Formula	Symmetry	System	Theory	Remark	Result
zinc-blende BeS	F-43m	Cl on S's site	r2SCAN with HSE06 band edges	-	transition level above valence band (+1/0) 3.99 eV; transition level below conduction band (+1/0) 0.10 eV
In3AlSb4	P-43m	interstitial In, in the growth that favours it most	r2SCAN+rVV10 with HSE06 band edges	further charges may be stable	formation energy with Fermi level in mid gap 1.67 eV